Computed values

According to SevenNet-0+D3(BJ) (machine-learned potential), ZrSn3S8 in R-3m has a shear modulus (Hill average) of 19.60 GPa, a Young's modulus (Hill average) of 50.24 GPa, an elastic constant C11 of 71.46 GPa, an elastic constant C12 of 26.98 GPa, an elastic constant C13 of 20.92 GPa and an elastic constant C33 of 65.63 GPa.

At the r2SCANh level, the point defect Ti_V in tetragonal sodium orthovanadate (Na3VO4) in I-42m, No. 121 (1 out of 4) shows a calculated widest gap near the Fermi level of 4.303 eV, a calculated gap between filled and empty levels of 0.810 eV, a net spin moment of the cell of 1 μB and a largest spin moment on one atom of 0.238 μB.

At the DFT (PBE) level, As substituting for Te in Sn3Se2Te in P-3m1 (1 in 4) shows a lattice constant a of 4.315 Å, a lattice constant c of 10.71 Å, a mean distance from the doped site to its 6 nearest neighbours of 2.986 Å and a change in volume per atom of -1.526 %.

At the DFT (PBE) level, the point defect Ru_Ir (next to 8 Al, 4 Cu and 2 Ir) in orthorhombic Al6Cu2CoIr3 in Amm2, No. 38 (16.7% Ru substitution) shows a density of states within about 0.4 eV of the Fermi level of 0.351 states/eV per atom.

According to SevenNet-l3i5 (machine-learned potential), Y4In3Cu in Im-3m has a volume of 25.8 Å³/atom.

At the DFT (PBE) level, the point defect P_C in trigonal Si3C in P3m1, No. 156 (11.1% P substitution) shows a density of states within about 0.4 eV of the Fermi level of 0.202 states/eV per atom.

At the DFT (PBE) level, rhombohedral ordered In0.5Ga0.5N(010) in R-3m, No. 166 (slab thickness = 6.4 Å) shows a surface energy of 1.12 J/m2.

According to DFT (PBE), monoclinic ordered Mg0.8Zn0.2O in C2/m, No. 12 has an electron effective mass of 0.33 m_e.

According to HSE06 hybrid DFT, monoclinic Hg3Cd2ZnS3Te3(010) in Cm, No. 8 (slab thickness = 6.5 Å) has a calculated smallest direct gap of 1.797 eV.

According to DFT (PBE), gamma-CuTi(001) in P4/nmm, No. 129 (slab thickness = 5.8 Å) has a density of states within about 0.2 eV of the Fermi level of 2.253 states/eV per atom.

At the DFT (PBE) level, a (111) thin film of copper (Cu) (film thickness ~10 Å) shows a work function of 4.81 eV.

At the vdW-DF level, tetragonal Fe2CaP2(101) in I4/mmm, No. 139 (slab thickness = 10.7 Å) (remark: doubtful: it includes the strain energy of another functional's geometry) shows a surface energy of 1.63 J/m2.